First-principles data

Compound & Space group & Theory & Result \\
\hline
Sc8InSe3S9 & P-3m1 & r2SCAN meta-GGA & relative area of the most exposed facet family in the Wulff construction 81 %; flatness of the crystal's equilibrium form 10.52; crystal elongation from the Wulff construction 1 \\
tetragonal Ti$_5$Al$_3$Bi & I4/mmm & r2SCAN meta-GGA & relative area of the most exposed facet family in the Wulff construction 57 %; crystal elongation from the Wulff construction 1 \\